First-principles data

formula  symmetry  case  theory  remark  surface energy per unit area [J m⁻²]
KTlAu2Te2  P-3m1  (11-20) surface, 4.7 Å film  PET-MAD-S 1.6 (machine-learned potential)  -  0.15
Cd3O2Cl2  P21/c  (001)-oriented surface, 6.0 Å film  r²SCAN  -  0.59
Y2PtTe  R-3m  (11-20)-oriented surface, 10.2 Å film  GGA-PBEsol  -  1.06
SrNiGe3  I4mm  (100)-oriented surface, 8.7 Å film  rev-vdW-DF2  doubtful: it includes the strain energy of another functional's geometry  0.93